Simulation summary

PET-OMat-S (machine-learned potential) run on PdTa4 in Fmmm, No. 69 finished: shear modulus (Hill average) = 55.40 GPa, Young's modulus (Hill average) = 151.5 GPa, Poisson's ratio (Hill average) = 0.367, longitudinal speed of sound in a polycrystal = 4.106 km/s, transverse speed of sound in a polycrystal = 1.879 km/s, elastic Debye temperature = 242.5 K
PET-OMat-S (machine-learned potential) run on FeV2 in P-3m1, No. 164 finished: shear modulus (Hill average) = 85.60 GPa, Young's modulus (Hill average) = 224.4 GPa, elastic constant C11 = 302.7 GPa, elastic constant C12 = 134.0 GPa, elastic constant C13 = 153.5 GPa, elastic constant C33 = 289.7 GPa
MACE-MPA-0+D3(BJ) (machine-learned potential) run on CdInGaGeN4 in I-4 finished: shear modulus (Hill average) = 63.65 GPa, Young's modulus (Hill average) = 167.5 GPa, highest zone-centre vibration of the computed cell = 695.2 cm⁻¹, energy of mixing from CdIn2GeN4 and CdGa2GeN4 in the I-42m structure = -15.19 meV/atom, Poisson's ratio (Hill average) = 0.316, longitudinal speed of sound in a polycrystal = 5.966 km/s
EAM (force field) run on Cu2NiCo2 in I4mm, No. 107 finished: shear modulus (Hill average) = 67.24 GPa, Young's modulus (Hill average) = 175.9 GPa, elastic constant C11 = 273.0 GPa, elastic constant C12 = 64.16 GPa, elastic constant C13 = 126.7 GPa, elastic constant C33 = 197.0 GPa